First-principles data

| compound | symmetry | case | method | remark | result |
|---|---|---|---|---|---|
| Ba2 Ge4 Pt2 Sb1 Sn1 | Amm2 | - | mTASK | - | average DOS within approximately ±0.2 eV of the Fermi level 0.312 states/eV per atom |
| Cr4 Nb1 Ti1 | F-43m | - | MS-PBEl | - | calculated band-gap energy 0.0 eV |
| ZrAuZn2 | Fm-3m | - | SCAN+rVV10 | - | formation enthalpy -0.4 eV per atom |
| Ag1 Cs1 F6 Hf1 | P312 | +4.5% shear strain between [1-100] and [11-20] | HSE | - | calculated band-gap energy 5.4 eV |
| Al2 Ga1 In1 Zn1 | I4mm | - | PET-OMAD-S (machine-learned potential) | - | minimum optical phonon frequency ω_min at the Γ point (imaginary modes negative) 67.79 cm⁻¹ |
| RhPd | P3m1 | - | HSE | - | average DOS within approximately ±0.2 eV of the Fermi level 1.009 states/eV per atom; average vF 3.838 10⁵ m/s |
| As1 B3 N2 | C222 | on the lattice of B3N2P | r²SCAN | - | calculated band-gap energy 0.8 eV |
| ordered LaCl1.5I1.5 | P-6 | - | r²SCAN | - | compression modulus 30 GPa |
| Ca6 Ga1 In1 O2 | Fm-3m | - | optB88-vdW | doubtful: the cell and its end members may not have kept one structure | enthalpy of mixing ΔH_mix from the Pm-3m end members Ca3InO and Ca3GaO 2.036 meV/atom |
| SrZrO3 | R3c | - | HSE | - | calculated band-gap energy 5.3 eV |
| WPt3 | I4/mmm | at 5 GPa | r²SCAN | - | average volume per atom 15 Å³ per atom |
| As1 B1 In3 Sb3 | R3m | - | r²SCAN | - | minimum optical phonon frequency ω_min at the Γ point (imaginary modes negative) 31.14 cm⁻¹ |